compound  space group  functional  bulk modulus B_0 [GPa]
SrRu2Ge2B  P4/mmm  r²SCAN  129